First-principles data

With r²SCAN+rVV10, we obtain for monolayer α-In2Se3-type Ga2S2Se whose planes run S, Ga, S, Ga, Se from the bottom (polar form = fourfold metal below, reversed form = fourfold metal above, evaluated at the polar form's lattice) (remark: not checked against measurements) a shortest Ga-S distance (Ga with 6 neighbors) of 2.38 Å, a longest Ga-S distance (Ga with 6 neighbors) of 2.61 Å, a Ga-S distance (Ga with 4 neighbors) of 2.19 Å and a Ga-Se distance (Ga with 4 neighbors) of 2.42 Å.